crystal & space group & system & functional & WF [eV] & lab value \\
\hline
MnCoSi2 & P21 & (001) surface & DFT (r2SCAN) & 4.65 & - \\
FeCuZn (103) & P4/nmm & - & DFT (r2SCAN) & 4.63 & - \\
Pt$_{11}$In$_{5}$ (012) & P2/m & - & DFT (r2SCAN) & 4.85 & - \\
Ta$_{4}$MoFe (102) & P4/mmm & - & DFT (r2SCAN) & 4.20 & - \\
ScFe3B2 & P6/mmm & (11-21) surface & DFT (r2SCAN) & 4.00 & - \\
BaN$_{2}$ (10$\bar{1}$) & C2/c & - & DFT (PBEsol) & 1.66 & - \\
Nb$_{2}$Mn$_{3}$Ni (10$\bar{1}$2) & P6$_{3}$/mmc & - & DFT (r2SCAN) & 3.84 & - \\
Ti$_{10}$Si$_{3}$As$_{3}$ (10$\bar{1}$2) & P$\bar{6}$2m & - & DFT (r2SCAN) & 4.12 & - \\
Mn3Ga2Al & Cmmm & (131) surface & DFT (r2SCAN) & 4.58 & - \\
MnIr$_{2}$ (130) & Cmcm & - & DFT (r2SCAN) & 4.92 & - \\
NiAgBi$_{2}$ (10$\bar{1}$0) & P$\bar{3}$m1 & ISPIN = 1 & r2SCAN+rVV10 & 4.28 & - \\
Li$_{6}$MgGa$_{2}$ (01$\bar{1}$2) & R$\bar{3}$m & - & DFT (r2SCAN) & 3.31 & - \\
Zr2PbC & P63/mmc & (10-12) surface & DFT (PBEsol) & 3.36 & - \\
CaPtGe$_{2}$ (101) & Immm & - & DFT (r2SCAN) & 3.18 & - \\
Cr3Si-type Mo$_{3}$Si (221) & - & - & DFT (r2SCAN) & 4.16 & - \\
Ti$_{6}$In$_{2}$O (401) & C2/m & - & DFT (r2SCAN) & 4.01 & - \\
Zr2RuAl3 & P63/mmc & (10-10) surface & DFT (r2SCAN) & 3.66 & - \\
ordered FeGa$_{0.2}$Al$_{0.8}$ (110) & P4/mmm & - & DFT (r2SCAN) & 4.52 & - \\
TiVW2 & Fm-3m & (331) surface & DFT (r2SCAN) & 4.34 & - \\
γ-MoC & P-6m2 & (11-20) surface & DFT (r2SCAN) & 4.22 & MoC (phase not stated): work function 3.8 eV \\
Pt$_{6}$Si$_{5}$ (103) & P2$_{1}$/m & - & DFT (r2SCAN) & 4.85 & - \\
Mn$_{2}$Al$_{5}$ (11$\bar{2}$0) & P6$_{3}$/mmc & - & DFT (r2SCAN) & 4.12 & - \\
L21 Co$_{2}$TaGa (331) & - & - & DFT (r2SCAN) & 4.56 & - \\
TaCu$_{3}$ (311) & Fm$\bar{3}$m & - & DFT (r2SCAN) & 4.48 & - \\